First-principles data

1. LiZnSb (F-43m): r2SCAN electronic contribution to the dielectric constant from r2SCAN 14.59
2. TiCaO<sub>3</sub> (#161): r2SCAN electronic contribution to the dielectric constant from r2SCAN 5.23 [expt.: TiCaO3 (Pnma): electronic permittivity = 6 (from n squared)]